DFT results

With GGA-PBEsol, we obtain for a neutral Sn vacancy (V_Sn) in orthorhombic ordered Cu3Sn0.5Ge0.5 [Pmm2, orthorhombic] (relative to the pure elements, supercell of 32 atoms) an energy of formation of 1.68 eV. With PET-OMat-S (machine-learned potential), we obtain for a neutral native S interstitial (S_i) in trigonal ordered Cd0.5Zn0.5S [P3m1, trigonal] (relative to the pure elements, supercell of 32 atoms) an energy of formation of 1.54 eV. Calculations on a neutral interstitial H atom (H_i) in monoclinic Ag1 I4 In1 [P2/m, monoclinic] (relative to the pure elements, supercell of 24 atoms) with PET-OMat-S+D3(BJ) (machine-learned potential) yield an energy of formation of 0.75 eV. Calculations on a neutral Ga vacancy (site 1 of 2) in InGa2AlO6 [R3] (40-atom cell, from the pure elements) with GGA-PBEsol yield an energy of formation of 9.02 eV.